Calculated properties

With PBE0-D3(BJ), we obtain for the gas-phase reaction PEt2 → PEt + Et a r(P-C), leaving ligand, reactant geometry of 1.847 angstrom, a total Wiberg-Mayer bond order to the leaving ligand of 1.00, a k_rel (relaxed force constant) of the bond undergoing dissociation of 274 N/m, a Bader fragment charge of the leaving ligand before dissociation of -0.48 e and a D_e (frozen fragment geometries) of 319 kJ mol⁻¹.